Calculated properties

When O-site N near the a-HfO$_{2}$/a-In$_{3}$GaZn$_{2}$O$_{8}$ interface (distance to interface 1 = 0.5 Å, in a-In$_{3}$GaZn$_{2}$O$_{8}$, nearest neighbors 1 × Ga, 1 × Hf, 1 × Zn) is calculated with HSE06 hybrid DFT (remark: one site in one model; the glass itself may hold the carrier; includes a wider rearrangement of the stack; this method missed its lab check; includes rebonding), the vertical level above valence band of amorphous In3GaZn2O8 (charge 0 to -1) is 2.88 eV, the relaxation energy after the vertical transition (charge 0 to -1) is 1.01 eV, the vertical level above valence band of amorphous In3GaZn2O8 (charge -1 to 0) is 0.39 eV, the relaxation energy after the vertical transition (charge -1 to 0) is 1.47 eV and the mass-weighted displacement ΔQ between the charge states (0/-1) is 37.0 amu^½ Å.